Computed values

- Mg at the fcc Cu Σ13(320)[001] STGB, Cu-site substitution, solute areal density 1.45 nm⁻²: r²SCAN + Landauer transport (remark: this method missed its lab check on pure metals' clean boundaries; may not be converged) segregation-induced change in GB specific resistance 0.015 fΩ m², Sharvin-corrected specific resistance 0.132 fΩ m², mean reflection coefficient for electrons 13.4 %, Landauer–Büttiker conductance per unit area 1.010 ×10¹⁵ S/m²
- Ag at the Σ3 (111)[11̄0] symmetric tilt grain boundary in bcc Mo, Mo-site substitution, solute areal density 2.91 nm⁻²: r²SCAN + Landauer transport (remark: this method missed its lab check on pure metals' clean boundaries; may not be converged) segregation-induced change in GB specific resistance 0.228 fΩ m², Sharvin-corrected specific resistance 1.01 fΩ m², mean reflection coefficient for electrons 55.1 %, Landauer–Büttiker conductance per unit area 0.5430 ×10¹⁵ S/m²
- W guest atoms at the symmetric (112̄4)[11̄00] tilt boundary of hcp Ru, Ru-site substitution, solute areal density 1.55 nm⁻²: LAK + Landauer transport (remark: the same calculation in r2SCAN missed its lab check on pure metals' clean boundaries; may not be converged) segregation-induced change in GB specific resistance 0.001 fΩ m², Sharvin-corrected specific resistance 0.750 fΩ m², mean reflection coefficient for electrons 57.0 %, Landauer–Büttiker conductance per unit area 0.7599 ×10¹⁵ S/m²
- (111) twin grain boundary in MnP-type NiSi decorated with interstitial C atoms, 0.88 solute atoms/nm²: LAK + Landauer transport (remark: the same calculation in r2SCAN missed its lab check on pure metals' clean boundaries; may not be converged) segregation-induced change in GB specific resistance -0.090 fΩ m², Sharvin-corrected specific resistance 1.53 fΩ m², mean reflection coefficient for electrons 48.2 %, Landauer–Büttiker conductance per unit area 0.3143 ×10¹⁵ S/m²
- substitutional Zn on the Ni site at the Σ5(310)[001] symmetric tilt grain boundary of CsCl-type NiAl, 1.29 solute atoms/nm²: r²SCAN + Landauer transport (remark: this method missed its lab check on pure metals' clean boundaries; may not be converged) segregation-induced change in GB specific resistance 0.019 fΩ m², Sharvin-corrected specific resistance 0.594 fΩ m², mean reflection coefficient for electrons 37.3 %, Landauer–Büttiker conductance per unit area 0.6277 ×10¹⁵ S/m²
- P substituting for Al at the (101)[010] symmetric tilt grain boundary in θ-CuAl2, 4.34 solute atoms per nm²: PBEsol + Landauer transport (remark: the same calculation in r2SCAN missed its lab check on pure metals' clean boundaries; a lower structure of the clean boundary exists; may not be converged) segregation-induced change in GB specific resistance 0.427 fΩ m², Sharvin-corrected specific resistance 1.06 fΩ m², mean reflection coefficient for electrons 51.9 %, Landauer–Büttiker conductance per unit area 0.4872 ×10¹⁵ S/m²
- substitutional Mo on the Al site at the Σ5(310)[001] symmetric tilt grain boundary of CsCl-type RuAl, 1.18 solute atoms/nm²: r²SCAN + Landauer transport (remark: this method missed its lab check on pure metals' clean boundaries; the solute hardly binds there; the solute's site lies off the boundary plane; may not be converged) segregation-induced change in GB specific resistance 0.030 fΩ m², Sharvin-corrected specific resistance 2.43 fΩ m², mean reflection coefficient for electrons 76.0 %, Landauer–Büttiker conductance per unit area 0.3134 ×10¹⁵ S/m²
- Al at the Σ11 (113)[11̄0] STGB in fcc Rh, Rh-site substitution, solute areal density 2.78 nm⁻²: LAK + Landauer transport (remark: the same calculation in r2SCAN missed its lab check on pure metals' clean boundaries; may not be converged) segregation-induced change in GB specific resistance 0.129 fΩ m², Sharvin-corrected specific resistance 0.315 fΩ m², mean reflection coefficient for electrons 42.9 %, Landauer–Büttiker conductance per unit area 1.363 ×10¹⁵ S/m²
- Mg at the Σ5 (210)[001] symmetric tilt grain boundary in fcc Ir, substituting for Ir, 3.03 solute atoms per nm²: PBEsol+SOC + Landauer transport (remark: the same calculation in r2SCAN missed its lab check on pure metals' clean boundaries; may not be converged) segregation-induced change in GB specific resistance 0.198 fΩ m², Sharvin-corrected specific resistance 0.694 fΩ m², mean reflection coefficient for electrons 57.6 %, Landauer–Büttiker conductance per unit area 0.8297 ×10¹⁵ S/m²